Simulation summary

Within HISS, a silicon dangling bond (three carbon neighbors) with added bromine near the interface between SiO2 and the polar faces of 4H-SiC (depth 0.8 Å in the 4H-SiC, SiO2 on Si-face (0001), interface 1) (remark: one site in one model; the site was built around H, so may be tight; a lower structure may be missing; its depth differs with its charge; not checked against measurements) is found to have a binding energy of Br relative to a free Br atom (positive if bound), charge state 0 before and after binding of 1.81 eV, a binding energy with respect to free atomic bromine (positive when bound) for EF at the valence band edge of 4H-SiC of -0.19 eV, a binding energy relative to an isolated Br atom with the Fermi level at midgap of 4H-SiC (positive = bound) of 1.65 eV and a binding energy with respect to free atomic bromine for a Fermi level at the 4H-SiC conduction-band edge (positive means favourable) of 1.67 eV.